Calculations on monoclinic AuCr4Ca [P2_1/m, #11] with PBE yield a formation energy from the elements of 0.56 eV/atom. With r2SCAN, we obtain for monoclinic Pt2SnTiS8 [C2/m, #12] a formation energy from the elements of -0.68 eV/atom. With PET-OMat-S (machine-learned potential), we obtain for Fe2I5Br [Cm] (remark: doubtful: it includes the strain energy of another functional's geometry) a formation energy from the elements of -0.29 eV/atom. With PET-MAD-S 1.6 (machine-learned potential), we obtain for Y2ScInN4 [I-4m2] a formation energy from the elements of -1.51 eV/atom.